Computed values

NaLaVO4 (space group P4/nmm, no. 129)
functional: PET-OMat-S (machine-learned potential)
remark: not the ground state
elastic constant C44: 44.82 GPa
Poisson's ratio (Hill average): 0.317
longitudinal speed of sound in a polycrystal: 5.834 km/s
transverse speed of sound in a polycrystal: 3.019 km/s
elastic Debye temperature: 424.4 K

Ga3Al4P6As (space group R3m)
functional: PET-MAD-S 1.6 (machine-learned potential)
elastic constant C44: 41.15 GPa
Poisson's ratio (Hill average): 0.249
Vickers hardness (empirical estimate): 7.044 GPa
longitudinal speed of sound in a polycrystal: 6.501 km/s
transverse speed of sound in a polycrystal: 3.757 km/s
elastic Debye temperature: 452.0 K

SrMgNBr (space group R-3m, no. 166)
functional: PET-MAD-S 1.6+D3(BJ) (machine-learned potential)
elastic constant C44: 32.94 GPa
Poisson's ratio (Hill average): 0.241
longitudinal speed of sound in a polycrystal: 5.090 km/s
transverse speed of sound in a polycrystal: 2.974 km/s
elastic Debye temperature: 366.3 K

Zr2TiCu (space group P4/mmm, no. 123)
functional: PET-OMAD-S (machine-learned potential)
elastic constant C44: 58.62 GPa
Poisson's ratio (Hill average): 0.348
longitudinal speed of sound in a polycrystal: 4.713 km/s
transverse speed of sound in a polycrystal: 2.278 km/s
elastic Debye temperature: 289.8 K

FeCoAl2 (space group Fm-3m, no. 225), at 10 GPa
functional: r2SCAN meta-GGA
elastic constant C44: 182.0 GPa
Poisson's ratio (Hill average): 0.226
longitudinal speed of sound in a polycrystal: 8.384 km/s
transverse speed of sound in a polycrystal: 4.986 km/s
elastic Debye temperature: 742.8 K

Zr2TiNi (space group P4/mmm)
functional: EAM (force field)
elastic constant C44: 73.82 GPa
Poisson's ratio (Hill average): 0.337
longitudinal speed of sound in a polycrystal: 5.083 km/s
transverse speed of sound in a polycrystal: 2.518 km/s
elastic Debye temperature: 321.5 K

TaWTi2C4 (space group P3m1, no. 156)
functional: PET-OMat-S (machine-learned potential)
remark: doubtful: the cell is unstable against strain in DFT
elastic constant C44: 16.00 GPa
Poisson's ratio (Hill average): 0.365

ScCu2GaO4 (space group P-3m1, no. 164)
functional: PET-OMat-S+D3(BJ) (machine-learned potential)
elastic constant C44: 16.80 GPa
Poisson's ratio (Hill average): 0.364
longitudinal speed of sound in a polycrystal: 6.208 km/s
transverse speed of sound in a polycrystal: 2.867 km/s
elastic Debye temperature: 420.5 K

YAg2In4 (space group P4/mmm)
functional: PET-MAD-S 1.6 (machine-learned potential)
elastic constant C44: 31.07 GPa
Poisson's ratio (Hill average): 0.308
longitudinal speed of sound in a polycrystal: 3.498 km/s
transverse speed of sound in a polycrystal: 1.841 km/s
elastic Debye temperature: 214.2 K

LaMgPtGe2 (space group I-4m2, no. 119)
functional: PET-OMat-S (machine-learned potential)
elastic constant C44: 53.93 GPa
Poisson's ratio (Hill average): 0.272
longitudinal speed of sound in a polycrystal: 4.337 km/s
transverse speed of sound in a polycrystal: 2.428 km/s
elastic Debye temperature: 294.5 K

Ba2HFCl2 (space group P-4m2, no. 115)
functional: SevenNet-l3i5+D3(BJ) (machine-learned potential)
elastic constant C44: 15.34 GPa
Poisson's ratio (Hill average): 0.315
longitudinal speed of sound in a polycrystal: 3.765 km/s
transverse speed of sound in a polycrystal: 1.957 km/s
elastic Debye temperature: 227.9 K

Ta8Ag (space group I4/mmm, no. 139)
functional: PET-OMat-S (machine-learned potential)
elastic constant C44: 69.17 GPa
Poisson's ratio (Hill average): 0.365
longitudinal speed of sound in a polycrystal: 3.931 km/s
transverse speed of sound in a polycrystal: 1.813 km/s
elastic Debye temperature: 231.1 K

GeBi2Se4 (space group R-3m, no. 166)
functional: GFN1-xTB (tight binding)
elastic constant C44: 23.23 GPa
Poisson's ratio (Hill average): 0.330

LuZnAsO (space group R-3m, no. 166)
functional: MACE-MPA-0 (machine-learned potential)
elastic constant C44: 47.09 GPa
Poisson's ratio (Hill average): 0.320
longitudinal speed of sound in a polycrystal: 4.411 km/s
transverse speed of sound in a polycrystal: 2.268 km/s
elastic Debye temperature: 293.7 K

CuAlSn (space group F-43m, no. 216)
functional: GGA-PBEsol
elastic constant C44: 33.56 GPa
Drude plasma energy (mean over directions): 6.905 eV
resistivity times mean free path, ρλ (mean over directions): 11.36 10⁻¹⁶ Ω m²
Poisson's ratio (Hill average): 0.335
longitudinal speed of sound in a polycrystal: 4.527 km/s
transverse speed of sound in a polycrystal: 2.257 km/s

Nb5VC6 (space group P-3m1, no. 164)
functional: PET-OMat-S (machine-learned potential)
elastic constant C44: 192.2 GPa
Poisson's ratio (Hill average): 0.260
longitudinal speed of sound in a polycrystal: 8.271 km/s
transverse speed of sound in a polycrystal: 4.714 km/s
elastic Debye temperature: 700.5 K

AgBSiO4 (space group I-4, no. 82)
functional: MACE-MPA-0 (machine-learned potential)
elastic constant C44: 42.09 GPa
Poisson's ratio (Hill average): 0.322
longitudinal speed of sound in a polycrystal: 6.558 km/s
transverse speed of sound in a polycrystal: 3.360 km/s
elastic Debye temperature: 494.7 K

TiCuAl2 (space group P4mm, no. 99)
functional: PET-OMat-S (machine-learned potential)
elastic constant C44: 95.73 GPa
Poisson's ratio (Hill average): 0.308
longitudinal speed of sound in a polycrystal: 6.203 km/s
transverse speed of sound in a polycrystal: 3.267 km/s
elastic Debye temperature: 441.0 K

LaYO2 (space group R-3m, no. 166)
functional: GGA-PBEsol
elastic constant C44: 39.06 GPa
Poisson's ratio (Hill average): 0.314
longitudinal speed of sound in a polycrystal: 5.475 km/s
transverse speed of sound in a polycrystal: 2.849 km/s
elastic Debye temperature: 347.8 K

Zr2WSi2 (space group P4/mbm, no. 127)
functional: PET-OMat-S (machine-learned potential)
elastic constant C44: 128.3 GPa
Poisson's ratio (Hill average): 0.217
longitudinal speed of sound in a polycrystal: 6.223 km/s
transverse speed of sound in a polycrystal: 3.743 km/s
elastic Debye temperature: 478.3 K

Sn7S2Se2Te3 (space group R-3m, no. 166)
functional: PET-OMat-S (machine-learned potential)
elastic constant C44: 38.92 GPa
Poisson's ratio (Hill average): 0.290
longitudinal speed of sound in a polycrystal: 3.583 km/s
transverse speed of sound in a polycrystal: 1.949 km/s
elastic Debye temperature: 210.8 K

ScTlSnBr6 (space group P312)
functional: SevenNet-l3i5 (machine-learned potential)
elastic constant C44: 4.01 GPa
Poisson's ratio (Hill average): 0.371
longitudinal speed of sound in a polycrystal: 1.951 km/s
transverse speed of sound in a polycrystal: 0.884 km/s
elastic Debye temperature: 87.65 K

LiSr2CuO4 (space group P4/mmm, no. 123)
functional: PET-OMat-S+D3(BJ) (machine-learned potential)
elastic constant C44: 52.02 GPa
Poisson's ratio (Hill average): 0.252
longitudinal speed of sound in a polycrystal: 6.029 km/s
transverse speed of sound in a polycrystal: 3.472 km/s
elastic Debye temperature: 486.8 K

ordered In0.5Al0.5Bi (space group I-42d, no. 122)
functional: GGA-PBEsol
elastic constant C44: 23.80 GPa
Poisson's ratio (Hill average): 0.299
longitudinal speed of sound in a polycrystal: 3.082 km/s
transverse speed of sound in a polycrystal: 1.649 km/s
elastic Debye temperature: 168.0 K